When silver(II) hexafluoroantimonate in #2 is calculated with r2SCAN+D4 (remark: doubtful: the average over energy may be far from the value at the Fermi level itself, and can even change the other way), the density of states within about 0.4 eV of the Fermi level is 0.209 states/eV per atom. When CuZnTi in #191 is calculated with DFT (r2SCAN), the density of states within about 0.4 eV of the Fermi level is 0.518 states/eV per atom. When AlIrTcTa in #129 is calculated with optB88-vdW (remark: doubtful), the density of states within about 0.4 eV of the Fermi level is 0.277 states/eV per atom. We ran WC on IrSn in R-3m and found that its density of states within about 0.4 eV of the Fermi level is 0.599 states/eV per atom. We ran rev-vdW-DF2 on Pb3Si5C6Ge2 in #156 and found that its density of states within about 0.4 eV of the Fermi level is 0.235 states/eV per atom. We ran DFT (LDA) on ordered ZrS0.5Se1.25Te0.25 in #156 (-0.5% biaxial strain in the (0001) plane) and found that its density of states within about 0.4 eV of the Fermi level is 0.211 states/eV per atom. When WAlO4 in Cmmm is calculated with DFT-PBEsol, the density of states within about 0.4 eV of the Fermi level is 0.201 states/eV per atom. We ran MS0 on iron digermanide in #123 (no spin) and found that its density of states within about 0.4 eV of the Fermi level is 0.460 states/eV per atom and its energy relative to the ferromagnetic start is 48.28 meV per Fe atom. We ran DFT-PBEsol on CrTa4NbB6 in P2/m (on the lattice of CrTa4NbC6) and found that its density of states within about 0.4 eV of the Fermi level is 0.266 states/eV per atom, its shear modulus (Hill average) is 199.2 GPa, its Young's modulus (Hill average) is 500.4 GPa, its Poisson's ratio (Hill average) is 0.256, its longitudinal speed of sound in a polycrystal is 7.065 km/s and its transverse speed of sound in a polycrystal is 4.045 km/s. When Mn5Li7O12 in #10 is calculated with DFT-PBEsol, the density of states within about 0.4 eV of the Fermi level is 0.278 states/eV per atom, the spin polarisation near the Fermi level is -95.72 % and the largest spin moment on one atom is 2.175 μB. We ran DFT (LDA) on SrCa5Pt3Li3 in Cm (remark: doubtful: the average over energy may be far from the value at the Fermi level itself, and can even change the other way) and found that its density of states within about 0.4 eV of the Fermi level is 0.547 states/eV per atom. We ran BEEF-vdW on NbTiSe4 in #12 (remark: doubtful: the average over energy may be far from the value at the Fermi level itself, and can even change the other way) and found that its density of states within about 0.4 eV of the Fermi level is 0.482 states/eV per atom. When PtCr2WC in #123 (-0.5% biaxial strain in the (001) plane) is calculated with DFT (r2SCAN), the density of states within about 0.4 eV of the Fermi level is 0.676 states/eV per atom, the largest spin moment on one atom is 1.832 μB, the energy relative to the unstrained cell is 1.013 meV/atom and the mean in-plane stress, positive in tension is -2.676 GPa. When ordered PtTaS0.5Se3.5 in #156 is calculated with rev-vdW-DF2, the density of states within about 0.4 eV of the Fermi level is 0.370 states/eV per atom. When Cr5Ge3 in #140 is calculated with BEEF-vdW, the density of states within about 0.4 eV of the Fermi level is 1.092 states/eV per atom. We ran DFT (r2SCAN) on FeScSb in #186 (no spin) and found that its density of states within about 0.4 eV of the Fermi level is 0.914 states/eV per atom. When Al4Ti3C6 in R-3m (on the lattice of Al4Zr3C6) is calculated with DFT-PBEsol, the density of states within about 0.4 eV of the Fermi level is 0.196 states/eV per atom. We ran DFT (r2SCAN) on ordered TiCoSi0.5Ge0.5 in #6 (Pm order with 58% unlike pairs) and found that its density of states within about 0.4 eV of the Fermi level is 0.707 states/eV per atom and its energy relative to the Pmc21 order with 25% unlike pairs is -0.374 meV/atom. When PdCo3Fe in #1 (Cm order) is calculated with HSE12, the density of states within about 0.4 eV of the Fermi level is 0.229 states/eV per atom, the spin polarisation near the Fermi level is -17.08 % and the largest spin moment on one atom is 3.401 μB. When Al6Mn in #63 is calculated with DFT-PBEsol, the density of states within about 0.4 eV of the Fermi level is 0.342 states/eV per atom. When ordered Ta0.5Nb0.5WCo4 in #156 (-4.5% uniaxial strain along [1-100], other dimensions held) is calculated with MS1, the density of states within about 0.4 eV of the Fermi level is 1.230 states/eV per atom. When Ni3CoMgO8 in #166 (+1.5% biaxial strain in the (11-20) plane) is calculated with HISS (remark: doubtful: the cells may differ in a second way, such as a distortion that only some of them made, so their differences needn't come from the stated change), the density of states within about 0.4 eV of the Fermi level is 0.320 states/eV per atom, the energy relative to the unstrained cell is -0.877 meV/atom and the mean in-plane stress, positive in tension is 3.060 GPa. When C4N5S3 in #2 is calculated with TM, the density of states within about 0.4 eV of the Fermi level is 0.185 states/eV per atom. We ran DFT (r2SCAN) on Cd3Y3RhCuZn in P-62c and found that its density of states within about 0.4 eV of the Fermi level is 0.611 states/eV per atom. We ran DFT (LDA) on Ru3Mn8Nb in #156 and found that its density of states within about 0.4 eV of the Fermi level is 1.161 states/eV per atom. We ran DFT-PBEsol on Al3Cu8CoTi4 in #123 (at 16 GPa) and found that its density of states within about 0.4 eV of the Fermi level is 0.776 states/eV per atom, its spin polarisation near the Fermi level is -11.35 % and its largest spin moment on one atom is 1.115 μB. When W2Ir6SiGe3 in I4mm is calculated with DFT (r2SCAN), the density of states within about 0.4 eV of the Fermi level is 0.476 states/eV per atom. We ran TM on AlIn5N3As3 in #156 and found that its density of states within about 0.4 eV of the Fermi level is 0.093 states/eV per atom. We ran DFT (LDA) on Pt3SnS4Se4 in #156 (at 1 GPa) and found that its density of states within about 0.4 eV of the Fermi level is 0.163 states/eV per atom. We ran DFT (r2SCAN) on CoTaGe in #131 and found that its density of states within about 0.4 eV of the Fermi level is 0.598 states/eV per atom and its energy relative to the F-43m order is 381.1 meV/atom. When TiNb2Ca3O9 in #164 is calculated with HISS, the density of states within about 0.4 eV of the Fermi level is 0.183 states/eV per atom. We ran r2SCAN+D3(BJ) on Sn4TaS6Se4 in #156 and found that its density of states within about 0.4 eV of the Fermi level is 0.176 states/eV per atom.